Boltzmann equation in r²SCAN, with Te's mass set to 16 predicts that GdBiTe (P4/nmm) (temperature: 300, grain: 50, mass of: Te, mass: 16.0) has a r²SCAN BTE mode-averaged phonon linewidth normalized by frequency at 300 K with mass substitution on one element of 1.91 %, a coherence fraction κ_C/(κ_P + κ_C) at 300 K from r2SCAN BTE calculations with one element's mass modified of 2.13 %, a 4-phonon to total scattering rate ratio τ_4ph⁻¹/τ_tot⁻¹ for heat-carrying modes with one element's mass rescaled (phonon BTE, r2SCAN, 300 K) of 12.6 % and a Λ_50 at 300 K (phonon BTE, r2SCAN, mass of one element changed) of 17.7 nm.